HSE06-D3(BJ)//r2SCAN+rVV10 predicts that the reaction GeH3C4H9(g) → GeH2C4H9* + H* (dissociative adsorption) at the two atoms of one dimer (bare Si and bare Si) on bare Si(001)-2×1 surface (A = 2.36 nm² per surface cell) (remark: not checked against measurements) has an E_ads of the unreacted molecule (negative = bound) of -1.01 eV and a ΔE_rxn from the separated reactants to the product of -2.84 eV. ωB97M-V/SMD//B3LYP-D4 gives the first transition state in the aqueous cleavage of the Si-N bond of Si(OH)2-NH in the ring Si(OH)2NH(SiH2NH) (a cluster model of silicon nitride) by F⁻ (3 further explicit waters, etchant at 1 mol/L, associative path; at this point: Si-F forms) a Si-N WBO (bond to leaving group) of 0.72, a net atomic charge of the silicon centre from intrinsic atomic orbitals of 1.81 e, a charge of the departing N atom in the intrinsic atomic orbital basis of -1.21 e and a bond order (Wiberg) of the nascent Si–F bond of 0.16. PBE0-D3(BJ)//ωB97X-D3(BJ) gives the gas-phase dissociative ionization e⁻ + SiMe(NH2)3 → Si(NH2)3 + CH3⁺ + 2 e⁻ (remark: not checked against measurements) a thermochemical onset at 0 K of 13.84 eV. DLPNO-CCSD(T)/CBS//B3LYP-D4 plus ωB97M-V/SMD solvation predicts that the reaction H₃PO₄ + Si(OH)₃(OBF₂) → P(O)(OH)₂(OBF₂) + Si(OH)₄ in aqueous solution (1 molar in pure water, molecules treated as undissociated, explicit solvent omitted) (remark: checked against only a few measurements) has a reaction Gibbs energy ΔrG at 25 °C of 17.7 kJ mol⁻¹. r2SCAN+rVV10 gives HCl adsorbed on fluorinated bixbyite Y₂O₃(111) with 3.1 bridging F per nm² (associative (non-dissociative) adsorption at 0.52 nm⁻²) (remark: not checked against measurements; at best metastable, as a reacted form is lower in r2SCAN+rVV10) an E_ads (negative for stable adsorption) of -0.41 eV. r2SCAN+rVV10 gives a free-standing (101) film of 6 cation layers cut from tetragonal (P42/nmc) HfO2 (indexed on a 3.6 × 3.6 × 5.2 Å cell, bare, doped with 1 Al for Hf and 1 interstitial H per 45 Å² cell, dopants in the second cation layer) (remark: not checked against measurements; the doped film is only metastable; the k-mesh can miss a band edge) an ionization potential (IP) at the face nearest the dopants of 6.94 eV, an ionization energy at the surface far from the dopants of 7.16 eV, an electron affinity (EA) at the face closest to the dopants of 2.38 eV, a χ (surface far from the dopants) of 2.60 eV and a calculated bandgap (counting any surface states) of 4.6 eV. r2SCAN-D4/SMD//B3LYP-D4 gives the reaction HBr + Ga(OH)₂(PH₂)(H₂O) → PH₃ + GaBr(OH)₂(H₂O) in aqueous solution (1 molar in pure water, molecules treated as undissociated, explicit solvent omitted) (remark: checked against only a few measurements) a reaction Gibbs energy ΔrG at 25 °C of -89.6 kJ mol⁻¹. HSE06 gives gold substituting for silicon in beta-Si₃N₄ (charge -2, spin 1/2, about C1 symmetry, nucleus: N with 2 Si at 1.65 Å and 1 Au at 2.06 Å, 2.06 Å from the atom with the most spin) a ¹⁴N isotropic hyperfine coupling constant of 4.96 MHz, a nitrogen-14 anisotropic hyperfine parameter (A∥ − a)/2 of 3.51 MHz, a quadrupolar coupling constant CQ for nitrogen-14 of -1.27 MHz, an EFG asymmetry (Vxx − Vyy)/Vzz of 0.50, a N↑ − N↓ in the atom's Voronoi cell of 0.061 electrons and a net s-electron spin within the atom's projector augmented-wave sphere of 0.002 electrons. PBEsol (partly with r2SCAN force constants) + T-matrix and Boltzmann transport predicts that strontium substituting for gallium in zinc-blende GaAs (off-centre Sr configuration, q = -1, n_def = 1 × 10^20 cm^-3, phonon–electron scattering omitted) (remark: the same calculation in r2SCAN missed its lab check on dopants that give free carriers; the defect's scattering is probably a little low; from a small supercell, whose images affect the defect strongly; rough, as an atom is too loosely held to be harmonic) has a lattice contribution to the thermal conductivity at 200 K of 17.8 W/(m K), a lattice contribution to the thermal conductivity at 400 K of 10.9 W/(m K) and a lattice contribution to the thermal conductivity at 600 K of 7.98 W/(m K). PBEsol gives columnar-ordered Y-substituted wurtzite AlN (Y on 25% of cation sites, filled columns parallel to the c axis) (fully relaxed Al₃₆Y₁₂N₄₈ supercell) an ε⊥^S (static, E ⊥ c) of 10.63 and a static k value along c at fixed strain of 12.63. ωB97M-V//ωB97X-D3(BJ) predicts that the gas-phase dissociation Si(OH)2(OMe)2⁺ → Si(OH)2(OMe) + OCH3⁺ (rearranged) (remark: not checked against measurements) has a 0 K dissociation energy of 2.72 eV. r2SCAN gives an In atom (neighbours O at 2.05, 2.05, 2.22, 2.27 and 2.27 Å; nearest metal Ga at 3.02 Å) in amorphous In-Ga oxide (In:Ga = 1:2) (defect-free, quenched sample 2) (remark: not checked against measurements; a learned potential made the glass) an initial-state chemical shift of the In 1s binding energy from its mean in the defect-free film of 0.15 eV.